the reaction CCHC* → CHC* + C* on Rh(111) precovered with 13.9 O per nm², 1.01 nm² cell / RPBE//rev-vdW-DF2 (remark: an adsorbed atom has sunk below the surface; the saddle has no imaginary mode on a rigid slab; the surface itself rearranges; the layer rearranges into a higher form than its reference, and a lower one may exist; the barrier may be too low, as DFT didn't follow the whole path) / activation energy of the reverse reaction from the separately adsorbed products: 1.90 eV
reaction H2* + Cl* → HCl* + H* on Mo(110) precovered with 8.9 Cl per nm², slab cell with a surface area of 1.12 nm² / optB88-vdW//rev-vdW-DF2 (remark: the same calculation in rev-vdW-DF2 missed its lab check on clean surfaces' barriers; the layer rearranges into a higher form than its reference, and a lower one may exist; the barrier may be too high, as the path starts above the reactants' lowest state) / activation energy of the reverse reaction from the separately adsorbed products: 0.68 eV
H2* → 2 H* on Cp-precovered Ru(0001) (2.5 Cp/nm²), slab cell with a surface area of 1.59 nm² / optB88-vdW//rev-vdW-DF2 (remark: the same calculation in rev-vdW-DF2 missed its lab check on clean surfaces' barriers; the top lies below the separated reactants or products) / activation energy of the reverse reaction from the separately adsorbed products: 0.97 eV / apparent activation energy relative to the gas-phase reactant: -0.37 eV